First-principles data

At the r²SCAN+rVV10 level, a free-standing (110) film of 8 cation layers cut from monoclinic (P21/c) Hf0.5Zr0.5O2 (Hf and Zr in alternate planes, 2×1 cell, bare) (remark: not checked against measurements) shows an average M–O_2c bond length at the higher-vacuum-level surface of 1.98 Å, an average Bader charge of O bonded to 2 cations at the surface with the higher vacuum level of -1.25 e, an average M–O_3c bond length at the higher-vacuum-level surface of 2.11 Å and an average Bader charge of O bonded to 3 cations at the surface with the higher vacuum level of -1.31 e.
At the r²SCAN+rVV10 level, a free-standing (010) film of 6 cation layers cut from monoclinic (P21/c) HfO2 (at -1.5% biaxial strain, bare) (remark: not checked against measurements) shows an average surface M–O_2c bond length of 1.97 Å, a mean Bader charge of 2-coordinate oxygen at the surface of -1.23 e, an average surface M–O_4c bond length of 2.20 Å and a mean Bader charge of 4-coordinate oxygen at the surface of -1.36 e.
According to r²SCAN+rVV10, a free-standing (010) film of 5 cation layers cut from monoclinic (P21/c) ZrO2 (bare) (remark: not checked against measurements; it may have no barrier to the lower form; only metastable) has an average M–O_2c bond length at the higher-vacuum-level surface of 1.99 Å, an average Bader charge of O bonded to 2 cations at the surface with the higher vacuum level of -1.24 e, an average M–O_4c bond length at the higher-vacuum-level surface of 2.24 Å and an average Bader charge of O bonded to 4 cations at the surface with the higher vacuum level of -1.38 e.